Calculated properties

Q: What does HSE12s give for a neutral vacant Te site (Va_Te) (site 7 of 7) in rhombohedral MgCd5ZnTe7 (space group R3m) (supercell size: 42 atoms)?
A: The calculated widest gap near the Fermi level is 1.663 eV and the calculated gap between filled and empty levels is 1.663 eV.

Task: estimate the HSE result for Al4NP3 (space group Cm).
Answer: calculated widest gap near the Fermi level 1.357 eV and calculated gap between filled and empty levels 1.357 eV